Calculated properties

crystal  space group  theory  result  lab value
AlP  P42/mnm  HSE06  calculated minimum vertical gap between the valence and conduction bands 2.58 eV  AlP (zincblende, F-43m): smallest direct gap 3.63 eV (at zone centre, extrapolated to 0 K)
orthorhombic TlPbCl3  Cmcm  r2SCAN+rVV10  net magnetization 0.00 μB/atom  -
VMn2B2C  Cmmm  PBE  calculated electronic band gap 0.00 eV  -
trigonal Ti6TlPbN  P3m1  LDA  crystallographic density Dx 8.44 g/cc; DOS at EF 1.23 per eV per atom  -
rhombohedral Li4SrCaSi2  R-3m  r2SCAN+rVV10  modulus of elasticity in shear 26.6 GPa; E-modulus 65.6 GPa  -
trigonal NbV2Cl6  P-31c  r2SCAN+U+rVV10  largest local moment 2.44 μ_B; μ0M 0.00 T; energy advantage of parallel spin alignment over the best alternative arrangement -181.2 meV per magnetic atom  -
tetragonal Co4S5  I-4  r2SCAN  atomic volume 18.3 Å³ per atom  -
CoFe3O6  R-3  r2SCAN  crystallographic density Dx 5.56 g/cc; energy relative to competing phases 31 meV per atom; atomization energy per atom 5.14 eV/atom  -
tetragonal MnO2  I4_1/amd  r2SCAN  crystallographic density Dx 4.75 g/cc; energy relative to competing phases 88 meV per atom; atomization energy per atom 4.89 eV/atom  MnO2 (phase not stated): density 5 g/cm³ (298 K), cohesive energy 1299.1 kJ/mol (298.15 K, atomisation enthalpy at 298 K)
tetragonal MnI2  P4_2/nmc  HSE06  lowering of the HSE06 energy gap when all spins are set parallel 0.62 eV; HSE06 electronic gap with all magnetic moments aligned parallel 3.27 eV  -
tetragonal Cr3RhN  P-4m2  PBEsol  atomic volume 10.8 Å³ per atom  -
trigonal BiTeI  P3m1  r2SCAN  crystallographic density Dx 6.32 g/cc; energy relative to competing phases -31 meV per atom; atomization energy per atom 2.36 eV/atom  density 6.91 g/cm³ (experimental density)
monoclinic RaLaCo2O5  C2/m  r2SCAN+U  calculated electronic band gap 1.20 eV  -
Tl2Mn3Se4  Cm  r2SCAN+rVV10  crystallographic density Dx 6.52 g/cc; energy relative to competing phases 9 meV per atom; atomization energy per atom 3.64 eV/atom  -
tetragonal Tl2HgF4  I4/mmm  r2SCAN+rVV10  crystallographic density Dx 8.31 g/cc; atomization energy per atom 3.03 eV/atom  -
CaHg2I2  P-3m1  HSE06  calculated minimum vertical gap between the valence and conduction bands 3.03 eV  -